First-principles data

Crystal  Symmetry  Case  experimental value  Method  Remark  Result
MgCdHgTe₃  Imm2  -  -  PBEsol  -  bulk modulus B 40 GPa
TaNbCN  P3m1  -  -  PBEsol  -  second-order elastic constant C13 185.7 GPa; second-order elastic constant C33 653.0 GPa; second-order elastic constant C44 129.9 GPa; polycrystalline Poisson's ratio ν (Hill average) 0.280; longitudinal sound velocity v_l (polycrystalline) 6.982 km s⁻¹; v_t (polycrystal) 3.857 km s⁻¹
RuCo₂NiSi₈  P2/m  -  -  PBE  -  ΔH_f -0.40 eV atom⁻¹
HfZr₂TiO₈  I-4  neutral oxygen-site vacancy (V_{O}) (3-fold site), 24-atom cell  -  PBE  -  average nearest-neighbor outward relaxation at the defect site -0.028 Å; maximum host-atom displacement 0.245 Å
IrPt2  Immm  -  -  PBE  -  computed VBM–CBM gap 0.00 eV
CsRbFCl  P4mm  neutral chlorine-site vacancy (V_{Cl}), 32-atom cell  -  PBE0  -  computed width of the largest electronic gap close to E_F 4.835 eV; computed energy gap between occupied and unoccupied states 1.325 eV; cell spin magnetic moment 1 μB; maximum local spin moment 0.013 μB
ordered Hf₀.₅Ti₀.₅O₂(010) surface  Pc  5.0 Å film  -  vdW-DF-cx  -  VBM depth below vacuum 7.80 eV
open-framework Si (Si24)  -  -  band gap = 1.3 eV (open-framework Si24, quasidirect)  HSE06  -  computed width of the largest electronic gap close to E_F 1.059 eV; computed energy gap between occupied and unoccupied states 1.059 eV
IrRu  R-3m  platinum substituting for ruthenium (Pt_{Ru}), 1 in 16  -  PBEsol  -  a 2.686 Å; unit-cell edge length c 13.21 Å; ⟨d⟩ from the doped site to its 12 NNs 2.711 Å; relative change in mean atomic volume 0.330 %
In3AlN4  P3m1  neutral N interstitial, 32-atom cell  -  PBE  -  maximum host-atom displacement 0.671 Å
Pb₂SnSe₃  P-3m1  -  -  vdW-DF-cx  doubtful: it includes the strain energy of another functional's geometry  ΔH_f -0.54 eV atom⁻¹
zinc-blende Sn₀.₅Ge₀.₅(110) surface  -  10.8 Å film, hydrogen-capped  -  LDA  -  VBM depth below vacuum 4.24 eV
Y3C2I  P-3m1  neutral C vacancy, 24-atom cell  -  PBE  doubtful  cell spin magnetic moment 0.124 μB; maximum local spin moment 0.005 μB
2H-MoS2  P63/mmc  W substituting for Mo, under +1.5% of biaxial strain in the (0001) plane, 1 in 8  -  r²SCAN  doubtful: it includes the strain energy of another functional's geometry  energy of substitution 0.25 eV
BiSc₂SbSe₂Te₄  Pm  -  -  SevenNet-0 (machine-learned potential)  -  bulk modulus B 14 GPa
YScO₃(11-20) surface  P3m1  3.5 Å film  -  PBE  -  EA 1.90 eV
SnGeSi₄O₁₂  C2  -  -  mBJ  -  m_e* 0.61 m_e
B2 ScAg  -  neutral silver-site vacancy (V_{Ag}), 32-atom cell, Sc-rich  -  PBE  doubtful: it includes the strain energy of another functional's geometry  E_form 0.87 eV
Co3Pd  Pm-3m  -  -  PBE  doubtful: it includes the strain energy of another functional's geometry  mixing energy relative to Pd and Co in the Fm-3m structure 66.49 meV/atom
NbSeTe  P-3m1  Sb substituting for Se, 1 in 8  -  PBE+D3(BJ)  -  density of states N(E) averaged over approximately E_F ± 0.4 eV 0.704 states/eV per atom
rhombohedral Bi₂Se₃  R-3m  freestanding sheet, 1 layer  -  rSCAN  -  EA 4.99 eV
ZrTiNbN₃  I4mm  neutral nitrogen-site vacancy (V_{N}) (next to 4 Nb, 1 Ti and 1 Zr), under -1% of biaxial strain in the (001) plane, 30-atom cell  -  PBE  -  density of states N(E) averaged over approximately E_F ± 0.4 eV 0.397 states/eV per atom
ordered Hf₀.₅Ti₀.₅Si(010) surface  Pmc2₁  15.3 Å film  -  PBEsol  -  surface energy σ 2.64 J/m^2
In3GaN4  P3m1  Al substituting for Ga, 1 in 4  -  PBE  -  energy of substitution -1.59 eV
BAlNP  Pmc2₁  -  -  PBEsol  doubtful  average electronic part of the relative permittivity 9.667; mean long-wavelength refractive index 3.109
LiHg₃  P6₃/mmc  neutral hydrogen in an interstitial position (Hᵢ), under +1.2% of biaxial strain in the (0001) plane, 24-atom cell, Hg-rich  -  PBEsol  -  E_form 1.19 eV
cubic RbCdF3  Pm-3m  neutral Cd interstitial, 40-atom cell, from the pure elements  -  LDA  doubtful: it includes the strain energy of another functional's geometry  E_form 2.37 eV
zinc-blende InSb(110) surface  F-43m  11.7 Å film  ionisation energy = 4.77 eV (single crystal, (110) face, photoelectric threshold)  HSE06+D3(BJ)  -  VBM depth below vacuum 4.91 eV
TiCo₂Al(110) surface  P4/mmm  8.3 Å film  -  LDA  doubtful: it includes the strain energy of another functional's geometry  surface energy σ 2.13 J/m^2
CdMg₃SeS₃  Pmm2  -  -  PBEsol  -  average electronic part of the relative permittivity 4.774; mean long-wavelength refractive index 2.185
ReFe₃  -  (0001) thin film, about 10 Å thick ({0001} on the underlying hexagonal axes)  -  PBEsol  doubtful  density of states N(E) averaged over approximately E_F ± 0.2 eV 1.305 states/eV per atom
LaYO3  P3m1  neutral O vacancy (12-fold site), 30-atom cell  -  PBE  -  average nearest-neighbor outward relaxation at the defect site 0.024 Å; maximum host-atom displacement 0.090 Å